When Be3Zn3S4Te2 [P3m1] is calculated with TASK, the hole mass (harmonic mean over directions) is 0.374 m_e. We ran DFT (PBEsol) on KLaO$_{2}$ [R-3m] (remark: doubtful) and found that its hole mass (harmonic mean over directions) is 1.469 m_e. When ordered Cs$_{0.5}$Rb$_{2.5}$AuC$_{4}$N$_{4}$ [P1] is calculated with DFT (PBEsol) (remark: doubtful), the hole mass (harmonic mean over directions) is 7.989 m_e. When YAlV2O8 [I-4] is calculated with r2SCAN+D3(BJ)-ATM, the hole mass (harmonic mean over directions) is 1.719 m_e.